| crystal | space group | system | measured | method | remark | CBM effective mass [m_e] |
|---|---|---|---|---|---|---|
| Na4SO5 | I4 | - | - | HSE06 hybrid DFT | - | 0.51 |
| BiCl₆KMg | P312 | 3 GPa | - | TASK | - | 2.07 |
| CaGdPTe | R3m | - | - | HSE12 | - | 0.31 |
| Ca₂CrIO₃ | P4/nmm | - | - | LDA+U | - | 0.58 |
| Ga₃O₁₂Sc₃W | R3 | - | - | DFT (PBEsol) | doubtful | 3.21 |
| HgPb₂SSe₂ | Cmc2₁ | - | - | DFT (PBEsol) | doubtful: the gap is so narrow that the bands may be inverted | 0.21 |
| ordered HfSn₀.₅Ge₀.₅O₄ | Cmmm | at the lattice parameters of Hf₂TiGeO₈ | - | r2SCAN+rVV10 | - | 0.39 |
| Al2PSb | I-42d | -2.4% uniaxial strain along [100], other dimensions held | - | r2SCAN meta-GGA | - | 0.34 |
| C₂₀H₁₇N₃O₃ | P1 | 1.5 GPa | - | mTASK | doubtful | 6.67 |
| C₃H₂₀N₄O₁₀ | Fmm2 | 3 GPa | - | r2SCAN+D3(BJ)-ATM | - | 0.64 |
| monoclinic benzene (C₆H₆) | - | ε_biax = +3% in the (001) plane | - | rVV10 | - | 1.39 |
| Cd2GeO4 | Pbam | - | Cd2GeO4 (amorphous): electron mass = 0.33 m_e | DFT (PBEsol) | - | 0.14 |
| Br₂CuFeI₂ | P1 | ε_biax = +1% in the (010) plane | - | DFT (PBEsol) | - | 2.39 |
| AuC₃ClF₅N | P2₁/m | - | - | HSE06+D3 | doubtful | 2.87 |
| AgAlGeS₄ | I4̄ | ε_[001] = +2%, uniaxial | - | DFT (PBEsol) | - | 0.34 |
| orthorhombic BeN₂Si | - | ε_biax = -1% in the (010) plane | - | TASK | - | 0.45 |
| Ga₂N₇Sc₃Y₂ | R3m | ε_biax = -2.4% in the (0001) plane | - | DFT (PBEsol) | doubtful: the gap is so narrow that the bands may be inverted | 0.29 |
| AlNaO₄Si | I4̄ | - | - | DFT (PBEsol) | - | 0.48 |
| ordered W₀.₂₅Mo₀.₇₅S₁.₅Se₀.₅ | Imm2 | sheared by +1.8% between the [001] and [100] axes | - | GFN1-xTB (tight binding) | doubtful: it relaxed to a cell whose proportions differ from the given one's by over 8% | 0.83 |
| CaGa₂Se₂Te₂ | Cccm | ε_biax = +2.4% in the (001) plane | - | DFT (PBEsol) | - | 0.33 |
| GaLiO₂ | R3̄m | - | - | HSE06 hybrid DFT | - | 0.36 |
| face-centered cubic Rn | - | - | - | rVV10 | - | 0.26 |
| Mg₂Se₄Sn | I4̄2m | - | - | GLLB-SC | - | 0.33 |
| ordered Ba₀.₅Sr₀.₅SeO₄ | P3̄m1 | - | - | DFT (PBEsol) | - | 0.54 |
| Mg₄O₅Sn | I4 | - | - | r2SCAN meta-GGA | - | 0.71 |
| C₄H₄I₂ZnN₂ | Imma | - | - | HSE06+D3(BJ) | - | 1.47 |
| NiO₆Sb₂Sr | R3 | - | - | DFT (PBEsol) | - | 2.43 |
| SrBiO3 | P21/c | +3% biaxial strain in the (010) plane, other dimensions held | - | r2SCAN meta-GGA | - | 0.39 |
| PbZnSSe | P63mc | - | - | HSE06 hybrid DFT | - | 0.91 |
| YLu2TaO7 | Cmcm | - | - | DFT (PBEsol) | - | 1.09 |
| monoclinic AlNbO4 | C2/m | -0.8% uniaxial strain along [010] | - | r2SCAN+rVV10 | doubtful | 1.36 |
| rhombohedral AlLaO₃ | R3̄c | sheared by +3.6% between the [11̄00] and [112̄0] axes | - | HSE06 hybrid DFT | - | 0.55 |